Formula	Symmetry	Theory	Colour CIELAB (L*)	Colour CIELAB (a*)	Colour CIELAB (b*)	Colour CIELAB (C*)
Ba$_{3}$Bi$_{2}$ThO$_{9}$	P-3m1, #164	r2SCAN meta-GGA	39	-2	-12	13
Zr$_{3}$PdZn$_{2}$	P4mm, #99	r2SCAN meta-GGA	79	-2	0.00	2